A Br atom occupying an O lattice site (Br$_\text{O}$) in B-Ta$_2$O$_5$ in C2/c (Wyckoff 4e, CN = 2 (Ta), ⟨d⟩ = 1.91 Å, best-case growth for incorporation, μ − μ(element) = -1.44 eV for Br and -4.29 eV for O) was studied in r2SCAN with HSE06 band edges (remark: not checked against measurements), where its formation energy at the VBM for charge state +3 equals -3.68 eV, its formation energy at the VBM for charge state +2 equals -2.69 eV, its formation energy at the VBM for charge state +1 equals -1.84 eV and its midgap formation energy equals 0.53 eV.

Within r2SCAN+rVV10//rev-vdW-DF2, the elementary step *EtCp → *cyclo[C(CH$_2$CH$_3$)CCHCHCH] + *H over Ru(10$\bar{1}$5) (remark: not checked against measurements) is found to have a reaction energy with each species adsorbed separately of -0.42 eV.

the reaction SiBrCl2* → SiCl2* + Br* on Si-terminated Mo3Si(110) was studied in harmonic transition-state theory on RPBE//rev-vdW-DF2, where its log10 k$_{fwd}$ (s⁻¹) at 200 °C equals 9.4, its log10 k$_{fwd}$ (s⁻¹) at 300 °C equals 9.9, its log10 k$_{fwd}$ (s⁻¹) at 400 °C equals 10.4 and its 300 °C reverse rate constant per site at unit coverages, log10(k/s⁻¹) equals 10.6.

self-trapped holes (a peroxide at charge +2) in amorphous In-Ga-Zn oxide (In:Ga:Zn = 2:1:3) (Fermi level at the conduction band minimum, against the perfect film) was studied in DD-PBE0 (remark: a learned potential made the glass; not checked against measurements, and a related check on crystals missed), where its standard deviation over sites at the top of the valence band of the formation energy (charge +2) equals 0.33 eV.

the vapor-phase conversion of In(CH$_3$)$_3$ and Si$_2$H$_6$ into InH(CH$_3$)$_2$ and CH$_3$SiH$_2$SiH$_3$ by exchange of ligands was studied in transition-state theory with Eckart tunneling on r2SCAN-D4//ωB97X-D3(BJ) (remark: not checked against measurements), where its log₁₀ of the rate coefficient in cm³ molecule⁻¹ s⁻¹ at 100 °C in the high-pressure limit equals -30.6, its log₁₀ of the rate coefficient in cm³ molecule⁻¹ s⁻¹ at 200 °C in the high-pressure limit equals -27.3, its log₁₀ of the rate coefficient in cm³ molecule⁻¹ s⁻¹ at 300 °C in the high-pressure limit equals -25.1 and its log₁₀ of the rate coefficient in cm³ molecule⁻¹ s⁻¹ at 400 °C in the high-pressure limit equals -23.6.

Within ωB97M-V without VV10//ωB97X-D3(BJ), gaseous SnF2Cl (name: chlorodifluorotin) (remark: not checked against measurements) is found to have an isotropic static electronic polarizability of 7.81 Å³.

An Al atom occupying a Ga lattice site adjacent to F at an interstitial site (Al$_\text{Ga}$–F$_\text{i}$) in InGaZnO$_4$ in P2/m (Ga and Zn ordered in rows, charge +2, spin 3/2, about C1 symmetry, nucleus: Zn with 4 O at 1.94 to 2.00 Å, 4.23 Å from the atom with the most spin) was studied in r2SCAN on HSE06 geometries (remark: the isotropic part lacks core polarization), where its isotropic hyperfine coupling constant of ⁶⁷Zn equals -7.34 MHz and its Zn-67 anisotropic HFCC A$_{dip}$ (A∥ = A$_{iso}$ + 2A_dip) equals 0.71 MHz.

An Ir atom occupying an Al lattice site (Ir$_\text{Al}$) in α-Al$_2$O$_3$ in R$\bar{3}$c (ground-state configuration in each charge state) was studied in r2SCAN meta-GGA (remark: not checked against measurements), where its ΔV$_{rel}$ (q = +2, E$_F$ = E$_V$) equals 8.4 Å³ and its ΔV$_{rel}$ (q = +2, E$_F$ = E$_C$) equals 24.3 Å³.

C49 ZrSi$_2$ was studied in HSE06 hybrid DFT (remark: not checked against measurements), where its Fermi surface area (both spin channels included) equals 12.7 Å⁻², its average carrier speed at the Fermi level equals 7.64 ×10⁵ m/s and its electronic density of states at the Fermi energy, N(E$_F$) equals 0.185 states/(eV atom).

Within r2SCAN+rVV10//rev-vdW-DF2, *CH$_3$C(CH$_2$)N → *CH$_2$C(CH$_2$)N + *H on theta-CuAl$_2$(001) (Al-terminated) (remark: not checked against measurements; the surface itself rearranges) is found to have a reaction energy with each species adsorbed separately of -0.02 eV.

CH adsorbed on Ni/Si-terminated NiSi(111) precovered with 7.8 Si per nm² (1.16 nm² cell) was studied in rev-vdW-DF2 (remark: the surface itself rearranges), where its shortest C-Si distance (adsorbate C, surface Si) equals 1.89 Å and its d_C–H of the adsorbed species equals 1.10 Å.

A Mg atom occupying a Zr lattice site (Mg$_\text{Zr}$) in monoclinic ZrO$_2$ in P2$_1$/c was studied in HSE06 hybrid DFT (remark: this charge state isn't settled), where its distance between Mg and its nearest neighbor O in the +2 charge state equals 1.99 Å, its off-centre displacement of the Mg atom at charge +2 equals 0.37 Å, its distance between Mg and its nearest neighbor O in the +1 charge state equals 2.03 Å, its off-centre displacement of the Mg atom at charge +1 equals 0.45 Å, its distance between Mg and its nearest neighbor O in the 0 charge state equals 2.06 Å and its off-centre displacement of the Mg atom at charge 0 equals 0.25 Å.

Ni migration by the interstitial mechanism in WC in P-6m2 was studied in optB86b-vdW on r2SCAN geometries (remark: not checked against measurements), where its migration barrier within the (001) plane equals 3.70 eV, its upper bound on the migration barrier for three-dimensional diffusion equals 5.40 eV and its highest saddle-point energy along the Ni diffusion path relative to bulk Ni equals 9.14 eV.

Within transition-state theory on optB88-vdW//r2SCAN+rVV10, the reaction O-H* + Hf(NEtMe)4 → O-Hf(NEtMe)3* + HNEtMe (Hf(NEtMe)4 = tetrakis(ethylmethylamido)hafnium) on (0001) surface of wurtzite CoO bearing 5.7 bridging OH groups per square nanometre, representing cobalt native oxide (1.40 nm² supercell, gas pressure 10 Pa) (remark: r2SCAN+rVV10 missed its lab check on sticking probabilities; includes a rearrangement of the surface; this method nearly closes the oxide's gap) is found to have a log10(r$_{net}$ / s⁻¹) per site at 150 °C, competing reactions neglected of 4.1, a log10(r$_{net}$ / s⁻¹) per site at 250 °C, competing reactions neglected of 4.1, a log10(r$_{net}$ / s⁻¹) per site at 350 °C, competing reactions neglected of 4.0 and a log10(r$_{net}$ / s⁻¹) per site at 450 °C, competing reactions neglected of 4.0.

Within r2SCAN meta-GGA, heavily titanium-doped ZnO (P63mc, 2.78% of the zinc replaced, 1.2×10²¹ dopant atoms/cm³) (neutral dopants arranged periodically, fixed undoped r2SCAN cell, without spin-orbit interaction) (remark: not checked against measurements) is found to have an electron Fermi energy (E$_F$ − E$_c$) with the donors replaced by host atoms and their electrons compensated by jellium of 1.691 eV.

An ordered monolayer of the carboxylic acid C12H24O2 (R-COOH → RCOO* + H*, R = undecyl, H* on a surface anion) on clean (101) facet of anatase-phase TiO$_2$ (areal density 2.58 nm⁻², 1-molecule supercell) was studied in rev-vdW-DF2 (remark: this kind of calculation missed its lab check; such changes were mostly too negative), where its work function change upon coating (vacuum level shift, no band bending) equals -1.42 eV.

Within r2SCAN meta-GGA, an O atom (bonded to 1 In and 2 Ga; 2.82 Å from the defect) at interstitial H (charge -1; as H on metal; nearest metals Ga at 1.6 Å, Ga at 2.4 Å, Zn at 2.5 Å, Zn at 3.0 Å and In at 3.5 Å) in amorphous multicomponent oxide with In, Ga and Zn cations in a mole ratio of 2:2:1 (remark: not checked against measurements; a learned potential made the glass; usually not the lowest form at this charge; includes a lasting rearrangement of the glass; without the cell's charged background, about 0.2 eV higher per unit of positive charge; with the core hole its sign may differ) is found to have an initial-state chemical shift of the O 1s binding energy from its mean in the defect-free film of 0.56 eV and a defect-induced initial-state shift in the O 1s binding energy of the same atom of 0.03 eV.

Within r2SCAN meta-GGA, an interstitial N$_2$ in amorphous InGaZnO_x (In:Ga:Zn = 4:2:3) (E$_F$ = E$_{CBM}$, with respect to N$_2$(g), site bordering a void, geometry at charge 0: N$_2$ molecule, both N atoms without metal bonds) (remark: a learned potential made the glass; not checked against measurements; without dispersion; one site in one model) is found to have an E$_f$ (q = 0) of 1.92 eV.

Within transition-state theory on optB88-vdW//r2SCAN+rVV10, HfI4 adsorbed on a full inhibitor layer of pyridine (bound by pyridine → C5H4N* + ½ H2; 4.7 per nm²) on bare W(110) surface (supercell area of 1.48 nm²) (remark: not checked against measurements; with estimated vibrations) is found to have a log10 k$_{des}$ (k$_{des}$ in s⁻¹) for desorption of the intact molecule at 150 °C of 11.8 and a log10 k$_{des}$ (k$_{des}$ in s⁻¹) for desorption of the intact molecule at 250 °C of 12.9.

Within HSE06 on r2SCAN+rVV10 geometries, an unsupported 6-cation-layer Hf$_{0.5}$Zr$_{0.5}$O$_2$ (010) slab cleaved from the monoclinic P21/c phase (cations ordered in alternating Hf and Zr planes, 1 HF per surface, in-plane cell area 27 Å²) (remark: not checked against measurements; sensitive to the arrangement of H; the k-mesh can miss a band edge) is found to have an electron affinity (EA) based on the bulk conduction band edge, averaged over the top and bottom surfaces of 3.25 eV.

Within r2SCAN with HSE06 band edges, Ni at an interstitial site (Ni$_\text{i}$) in tetragonal BaTiO$_3$ in P4mm (best-case growth conditions for incorporation, μ_Ni = 0 eV with the elemental standard state as zero) (remark: the perfect host is probably unstable at 0 K; a lower state may be missing; not checked against measurements) is found to have a formation energy at the VBM for charge state +3 of -3.18 eV, a formation energy at the VBM for charge state +2 of -2.32 eV and a midgap formation energy of 0.99 eV.

the acid attack by aqueous H$_3$O⁺ that hydrolyzes the Si-O bond of the Si oxynitride model cluster Si(NHSiH$_3$)(OSiH$_3$)(OH)-OSiH$_3$ (3 additional explicit H₂O, etchant at 1 mol L⁻¹, associative reaction path) was studied in ωB97M-V/SMD//B3LYP-D4 (remark: this method missed its lab check), where its electronic energy of the third intermediate (an adduct) with respect to the isolated reactants equals -33.3 kJ/mol, its E$_{elec}$ rel. to isolated reactants (TS4, Si-O breaking) equals -19.0 kJ/mol and its electronic energy of the product complex relative to the isolated reactants equals -25.0 kJ/mol.

A vacant Hf site adjacent to H at an interstitial site (Va$_\text{Hf}$–H$_\text{i}$) in zircon-type HfSiO$_4$ (charge -1, C1 symmetry, local vibrational mode: the 2nd highest of 3 found about its light atoms, mainly a stretch of Si-O, in a phonon gap) was studied in r2SCAN meta-GGA (remark: its lab check passed, but had no case like this; further local modes may be missing), where its Δω$_{harm}$ (¹⁶O → ¹⁸O at the defect O) equals -26.1 cm^-1 and its ²⁸Si→³⁰Si isotope shift of the harmonic frequency for one Si atom 1.71 Å from the defect's O equals -6.6 cm^-1.

Within B2GP-PLYP-D3(BJ)//ωB97X-D3(BJ), the gas-phase ion-pair formation e⁻ + Ru(EtCp)Et(CO) → Ru(EtCp)Et⁻ + CO⁺ + e⁻ (remark: not checked against measurements) is found to have a reaction threshold energy from thermochemistry at 0 K of 16.04 eV.